First-principles data

r2SCAN+rVV10 predicts that Mg_Zn–V_O complex at the 180° (21-30) domain wall in wurtzite ZnO (IDB* structure, kink-kink separation 2.5 cells, kink-mediated wall motion using the existing kinks, charge q = 0, defect at (0.333, 0.667, 0) + (-0.333, 0.333, 0) in nonpolar-parent fractional coordinates, areal density 1/(89 Å²) on the wall) has a shortest bond of Mg (at its best place at the wall) of 1.93 Å, a Bader charge of Mg (at its best place at the wall) of 1.71 e, a shortest bond of Mg (in its preferred domain) of 1.94 Å and a Bader charge of Mg (in its preferred domain) of 1.71 e.
PBEsol on HSE06 geometries predicts that a N-site vacancy next to a substitutional Mn impurity at the Ga site in α-gallium nitride (charge +2, spin 3/2, about Cs symmetry, nucleus: Ga with 4 N at 1.93 to 1.98 Å, 3.08 Å from the atom with the most spin, mean of 2 alike) (remark: may be spin-contaminated; the isotropic part lacks core polarization) has an isotropic ⁶⁹Ga hyperfine coupling a of 17.9 MHz and an axial ⁶⁹Ga hyperfine coupling b (A∥ = a + 2b) of 1.70 MHz.
RPBE//r2SCAN+rVV10 predicts that the etch step (*Si)(*SiF)2SiF + Cl(g) → (*Si)(*SiF)SiClF + *SiF• (Cl• breaking the Si-Si chain bond) on Si(110), with one F on each top Si atom (1.25 nm² cell) (remark: r2SCAN+rVV10 missed its lab check on barriers; a barrierless path may exist; a lower path may exist; any barrier to the etchant's arrival is left out; other bonds change too; semilocal DFT tends to lower or remove radicals' barriers; the saddle covers only a later part of the step; the saddle covers only part of the step; the saddle may be that of another motion) has a reverse barrier of 0.87 eV.
PBE0-D3(BJ)/SMD//B3LYP-D4 gives Si–O bond cleavage by H₃PO₄ in the low-k organosilicate cluster model Si(CH₃)F₂-OSiH₃ in aqueous solution (associative attack at 1 molar etchant, with 3 more water molecules included explicitly) (remark: this method missed its lab check; the change with temperature is unreliable) a log10 of the Eyring rate per bond in s⁻¹ (80 °C, 1 mol/L of etchant) of 1.8 and a log10 of the Eyring rate per bond in s⁻¹ (160 °C, 1 mol/L of etchant) of 1.8.
LC-ωPBE-D3(BJ)/SMD//B3LYP-D4 gives the aqueous oxidation of the Si-Sb bond of Si(OH)3-SbH2 (a cluster model of antimony-doped silicon) by HO2⁻ (3 more waters included explicitly, 1 mol dm⁻³ etchant, oxidation proceeds stepwise) (remark: this method missed its lab check; the change with temperature is unreliable) a log10 of the Eyring rate per bond in s⁻¹ (80 °C, 1 mol/L of etchant) of 6.3.
rev-vdW-DF2//r2SCAN+rVV10 predicts that a neutral Se atom on As's site in clean GaAs(111)B-2×2 (1.66 nm² cell) (remark: r2SCAN+rVV10 missed its lab check) has a segregation energy from the fifth atomic layer to the top atomic layer (a threefold site) (negative if favourable) of -0.41 eV.
r2SCAN meta-GGA predicts that a substitutional Os impurity at the Ga site in cubic gallium arsenide (μ_tot(q = +1) = 0 μB, μ_tot(q = 0) = 1 μB) has a mass-weighted displacement ΔQ between the charge states (+1/0) of 2.33 amu^½ Å and a largest displacement of an atom between the charge states (+1/0) of 0.11 Å.
r2SCAN on r2SCAN+rVV10 geometries gives a C atom (in C4H10Ga; bonded to 2 H, C and Ga; C-C 1.54 Å, C-Ga 1.97 Å) of the adsorbed product of the step O-H* + GaEt3 → O-GaEt2* + C2H6 on hydroxylated β-Ga₂O₃(010) surface with 5.8 terminal and 5.8 bridging OH groups per nm² (at a coverage of 0.73/nm²) (remark: the product may have lower forms) a Bader charge of C (ground state) of -0.35 e, a Bader charge of C (with the core hole, counting its charge) of -1.18 e and an adsorbate's gain of Bader electrons with the core hole (which overstates the charge transfer) of 0.17.
rev-vdW-DF2//r2SCAN+rVV10 gives the reaction 1/2 O2(g) → O(surface) on initially clean cubic TaN(100) after adsorption of 20.8 O atoms per nm² (in-plane supercell area: 0.77 nm2) (remark: not checked against measurements; a rebuilt layer, which a real surface needn't reach; r2SCAN+rVV10's magnetism here may be an artefact; the slab may be too thin; the starting surface has a lower form) a mean reaction energy (from zero up to this coverage) of -4.11 eV and a mean reaction energy (from 15.6 per nm² up to this coverage) of -4.23 eV.
rev-vdW-DF2//r2SCAN+rVV10 gives atomic N adsorbed on fluorinated MgO(111), with 13.1 bridging F per nm² (surface coverage 1.09 /nm²) (remark: not checked against measurements) an adsorption energy (negative if bound) of -0.06 eV and an adsorption energy (against half a free N2 molecule) of 5.10 eV.
ωB97M(2) with measured sublimation enthalpies gives the reaction Ir(C2H4)2Cp(g) + 9/4 H2O(g) → Ir(s) + 7/8 CpH(g) + 7/4 C2H4(g) + 9/8 CO2(g) + 21/8 H2(g) (remark: the same calculation in ωB97M-V missed its lab check) a reaction enthalpy at 298 K of 1.61 eV.
HSE06 hybrid DFT gives a substitutional Mg impurity at the Al site next to a substitutional Mg impurity at the Al site in alpha-alumina [R-3c, rhombohedral] (charge -1, spin 1/2, about C1 symmetry, nucleus: O with 4 Al at 1.85 to 1.99 Å, 2.62 Å from the atom with the most spin) an isotropic ¹⁷O hyperfine coupling a of -1.44 MHz, an axial ¹⁷O hyperfine coupling b (A∥ = a + 2b) of -4.55 MHz, a quadrupole coupling eQVzz/h of ¹⁷O of 2.23 MHz, a field-gradient asymmetry η of 0.54, a net spin on the atom (in its Voronoi cell) of 0.023 electrons and a net p spin on the atom (in its PAW sphere) of 0.021 electrons.
G0W0@ωB97X-D3(BJ)//ωB97X-D3(BJ) predicts that gaseous Ru(CO)3(PH3) (name: tricarbonyl(phosphine)ruthenium) (remark: not checked against measurements) has a binding energy of occupied level 7 (counted from the highest, with levels of like energy grouped) of 14.7 eV, a binding energy of occupied level 8 (counted from the highest, with levels of like energy grouped) of 14.8 eV, a binding energy of occupied level 9 (counted from the highest, with levels of like energy grouped) of 15.2 eV, a binding energy of occupied level 10 (counted from the highest, with levels of like energy grouped) of 15.6 eV, a binding energy of occupied level 11 (counted from the highest, with levels of like energy grouped) of 15.9 eV and a binding energy of occupied level 12 (counted from the highest, with levels of like energy grouped) of 18.4 eV.
r2SCAN with HSE06 band edges predicts that a substitutional Re impurity at the Y site in YAG (YAG) (using elemental reference phases for the atomic chemical potentials) (remark: not checked against measurements) has a formation energy with Fermi level in mid gap of 9.05 eV and a most stable charge with Fermi level in mid gap of 1 e.
HSE06 on r2SCAN geometries predicts that a struck Al lattice atom in aluminum arsenide (AlAs) [F-43m, cubic] (E_recoil = 10.9 eV, single run, T = 0 K, N = 144 atoms, CN = 4 (As), PKA direction [0.27 -0.77 1], 48° off the PKA→As bond vector, impact parameter b = 1.0 Å to Al 3.9 Å ahead) (remark: not checked against measurements) has a potential energy over the perfect crystal's (at the trajectory's highest frame) of 9.37 eV.
r2SCAN on r2SCAN+rVV10 geometries predicts that the reaction Si-O + NH3 → Si-NH2 + H-O of one molecule with one Si-O bond in ZrSiO₄ glass (scission of a representative 1.64 Å bond, with 4 O around the attacked silicon and 2 Si subtending 120° at the leaving oxygen) (remark: barely checked against measurements; a learned potential made the glass; other bonds change too; probably about 0.2 eV too low, to judge by coupled cluster on molecules; the search is unsure in glasses with a metal; the highest of 2 saddles) has a transition-state energy (relative to the free gas and the empty glass) of 2.30 eV.
rev-vdW-DF2 predicts that HfHCp(NH)Cl adsorbed on Hf/N-terminated HfN(100) (remark: this method missed its lab check) has a formation energy (against Hf(s), CH4(g), HCl(g), NH3(g) and H2(g)) of -0.58 eV.
r2SCAN meta-GGA gives interstitial Nb (Nbᵢ) diffusion in titanium tantalum nitride TiTaN₂ [I4₁/amd, tetragonal] (ordered phase of the alloy) a Bader charge of Nb (in the lowest state) of 1.51 e, a magnetic moment of Nb (in the lowest state) of 0 μB, a relaxation volume (in the lowest state) of 24.9 Å³, a shortest Nb-N distance (in the lowest state) of 2.19 Å and a shortest Nb-Ta distance (in the lowest state) of 2.79 Å.
r2SCAN molecular dynamics gives one impact of a neutral 25 eV Xe atom on reconstructed variant of F-bearing amorphous SiO₂ (normal incidence, impact line 0.56 Å from a F atom 1.4 Å below the top and 0.92 Å from a Si atom 2.3 Å below the top, slab at 0 K) (remark: the total energy wasn't well conserved; the slab is thin for this impact; one trajectory, not a mean; a learned potential made the glass) a kinetic energy of the atoms that stay (at the run's end, after 669 fs) of 2.21 eV, a gain in potential energy (at the run's end, after 669 fs) of 4.80 eV and an energy carried off by the damping that stands for the surrounding solid (at the run's end, after 669 fs) of 17.01 eV.
HSE06 hybrid DFT gives interstitial K in hafnon (hafnium silicate) (at the global minimum of its migration energy profile) (remark: not checked against measurements) a relaxation volume (charge +1, Fermi level at the valence band top) of 15.6 Å³ and a relaxation volume (charge +1, Fermi level at the conduction band bottom) of 19.5 Å³.
rev-vdW-DF2 gives a bilayer of GaSe-type GaInS2 (S-Ga-In-S from the bottom) on SnSe2 in AbC BccB stacking (stacking listed bottom to top, anions in uppercase, layers strained to a common in-plane lattice constant) (remark: not checked against measurements; sensitive to the choice of valence shells) an energy relative to AbC AbbA stacking of 7.57 meV per unit cell and an interlayer spacing between the facing atomic planes of 3.086 Å.
B2GP-PLYP-D3(BJ)//ωB97X-D3(BJ) gives the gas-phase ion-pair formation e⁻ + MgCp(NHtBu) → Mg(NHtBu)⁺ (rearranged) + Cp⁻ + e⁻ (remark: not checked against measurements) a thermochemical threshold energy at 0 K of 8.40 eV.
finite-field PBEsol gives those unreacted N-H bonds that were held in place (10 per cell) around the step N-H* + Hf(NMe2)4 → N-Hf(NMe2)3* + HNMe2 on (10-10) face of AlN whose topmost Al atoms each carry one NH₂ and whose topmost N atoms each carry one H (slab model with a cell area of 0.9 nm²) (remark: not checked against measurements; the product may have lower forms; each bond is taken as a local mode) a summed infrared intensity of their stretches (after the step, field normal to the surface) of 142 km/mol.
harmonic transition-state theory on optB88-vdW//rev-vdW-DF2 predicts that the reaction RhCp(CO)2* + O* → RhCp(CO)* + CO2* on Rh(211) precovered with 7.9 O per nm² (periodic surface cell of 1.78 square nanometres) (remark: the same calculation in rev-vdW-DF2 missed its lab check on clean surfaces' barriers; the layer rearranges into a higher form than its reference, and a lower one may exist; an adsorbate's ring lies on the surface, and has nearly left its metal; the barrier may be too low, as DFT didn't follow the whole path; may be too fast, as any rise to the separated fragments isn't counted) has a log10 of the forward rate constant in s⁻¹ (200 °C, per site at unit coverages) of -2.2, a log10 of the forward rate constant in s⁻¹ (300 °C, per site at unit coverages) of 0.5 and a log10 of the forward rate constant in s⁻¹ (400 °C, per site at unit coverages) of 2.4.
HSE06 hybrid DFT predicts that a substitutional Ti impurity at the W site in tungstenite (tungsten disulfide) [P6₃/mmc, hexagonal] (μ_tot(q = 0) = 0 μB, μ_tot(q = -1) = 1 μB) has a mass-weighted displacement ΔQ between the charge states (0/-1) of 0.35 amu^½ Å and a largest displacement of an atom between the charge states (0/-1) of 0.01 Å.
HSE06 ΔSCF on r2SCAN+rVV10 geometries gives a C atom (bonded to 3 H and C; 2.0 Å above the adsorbate-free surface's top heavy atom; one of 7 alike) of intact adsorbed Ti(OiPr)4 on bare β-Si3N4(0001) (coverage 0.67 per nm²) (remark: its lab check passed, but had no case like this; the surface is metastable, as it has a lower form) a core-level C 1s binding energy (from the vacuum level of the adsorbate-free surface, calibrated to one measured line) of 290.53 eV.
r2SCAN on HSE06 geometries gives Ti on Hf's site next to interstitial N in monoclinic HfO2 [P21/c] (charge +2, spin 1/2, about C1 symmetry, nucleus: Hf with 7 O at 2.06 to 2.28 Å and 1 N at 2.43 Å, 2.43 Å from the atom with the most spin) (remark: the isotropic part lacks core polarization) an isotropic ¹⁷⁷Hf hyperfine coupling a of -8.15 MHz and an axial ¹⁷⁷Hf hyperfine coupling b (A∥ = a + 2b) of -0.67 MHz.
BEEF-vdW on rev-vdW-DF2 geometries gives an ordered monolayer of the carboxylic acid C12H22O2 (R-COOH → RCOO* + H*, R = undec-10-enyl, H* on a surface anion) on TiO₂(101) (anatase, clean surface) (2.58 molecules/nm², 1 per cell) (remark: not checked against measurements) a reaction energy per molecule (from the uncoated surface and the gas, negative if favourable) of -1.52 eV.
r2SCAN + transition-state theory with r2SCAN vibrations gives the Al-Re compound Al₆Re [Cmcm, orthorhombic] (0.2 at.% Re-rich) (remark: this method missed its lab check on diffusion in compounds; a lower path may exist) a Arrhenius activation energy at 300 °C of the net-transport (not tracer) diffusivity of Al (along a) of 1.78 eV, a log10 of the net-transport (not tracer) diffusivity of Al in cm²/s at 100 °C (along a) of -27.1, a log10 of the net-transport (not tracer) diffusivity of Al in cm²/s at 300 °C (along a) of -18.7, a log10 of the net-transport (not tracer) diffusivity of Al in cm²/s at 400 °C (along a) of -16.4, a prefactor of the net-transport (not tracer) diffusivity of Al (along a) of 0.001 cm²/s and an activation volume of the net-transport (not tracer) diffusivity of Al (along a) of 0.73 atomic volumes.
LAK on r2SCAN geometries predicts that an O atom (bonded to 3 In; to 4 In without the defect; 3.64 Å from the defect) at an O vacancy holding one H (charge -1; as H on metal; the missing O was bonded to 4 In; nearest metals In at 1.6 Å, In at 2.0 Å, In at 2.3 Å, In at 2.7 Å and In at 3.8 Å) in amorphous In-Ga-Zn-O (In:Ga:Zn = 4:1:1) (remark: such values missed their lab check; a learned potential made the glass; it may ionize in a larger cell; metals trap two of the electrons, and in HSE06 such forms are almost never as stable as charge +1; the sign means little, as η is near 1) has a quadrupole coupling C_Q of ¹⁷O of 3.49 MHz.
ωB97M-V//ωB97X-D3(BJ) predicts that the gas-phase dissociation GaMe2(hmds)⁻ → GaMe2 + hmds⁻ (hmds: bis(trimethylsilyl)amido) (remark: not checked against measurements) has a dissociation energy at 0 K of 1.68 eV.
r2SCAN + harmonic transition-state theory gives a Ge_2Si≡Ge• centre near the interface of SiO₂ on relaxed Si₀.₂₅Ge₀.₇₅(001) (0.5 Å into the Si0.25Ge0.75 from interface 2, total charge 0, reaction: Ge-H + H2O → Ge-OH + H2) (remark: one path at one site in one model; only H's modes are counted; no tunnelling; not checked against measurements) a kinetic isotope effect on the forward rate, hydrogen over deuterium (at 125 °C) of 5.3 and a kinetic isotope effect on the forward rate, hydrogen over deuterium (at 400 °C) of 2.9.